Computed values

Rh3 Th7 (10-10) (space group P6_3mc)
functional: RPBE
ΔE_H (RPBE): -0.60 eV

Ge: the Ge(001) surface with 3 O and 2 H added, structure d8f426
functional: our DFT code (PBEsol)
E − E_initial: 0.10 eV

AlN: AlN with 1 C and 2 O added, and 2 N removed, in charge state −2, structure 2ec5ff
functional: our DFT code (PBEsol)
E − E_initial: -1.70 eV

GaSe containing 10^18.31 P atoms/cm³, grown at 620 °C and anion richness 1 (0 = anion-poor, 1 = anion-rich)
functional: VASP (PBEsol with hybrid band edges)
common logarithm of the number of holes per cubic centimeter: 15.89
log10 of the compensating charge density in cm⁻³: 17.1
dopant supersaturation: 0.496 eV

Al1 S3 Y1 (space group Pnma)
functional: HSE
calculated Eg: 3.2 eV

NbRhSb (space group Pnma), (101) surface
functional: r2SCAN+rVV10
work function Φ: 4.2 eV

cesium tungstate (space group Pnma)
functional: r²SCAN
theoretical density: 5.19 g/cc
signed distance to the hull of all other phases (positive above): -139 meV/atom
atomization energy per atom: 5.33 eV per atom

Be1 Dy1 Ni2 Si1 (space group P4/nmm)
functional: r²SCAN
E_f: -0.6 eV per atom

BiCdO2Br (space group P21/m)
functional: r2SCAN+rVV10
E_f: -1.3 eV per atom

PdTlPb (space group F-43m)
functional: r2SCAN+rVV10
E_f: -0.2 eV per atom

cadmium tellurate (11-1) (space group P2_1/c)
functional: r2SCAN+rVV10
surface energy: 1.3 J/m2

antiperovskite La3InO (space group Pm-3m)
functional: r²SCAN
average volume per atom: 26 A^3/atom